formula	symmetry	functional	DOS near EF (about ±0.4 eV) [states/eV per atom]
AuCu6In	P-6m2	AM05	0.267
Pt6PbAl	P4/mmm	r2SCAN	0.470